Formula; Space group; Theory; Remark; Formation enthalpy [eV per atom]
Sr2ZnSbBi; Pmmn; PBEsol; -; -0.77
K4AuHCl2; P2/m; HSE06; -; -1.11
MgLa2Al7; P-4m2; WC; doubtful: it includes the strain energy of another functional's geometry; -0.33
ordered In0.5Ga0.5S0.75Se0.25; Cm; rVV10; -; -0.62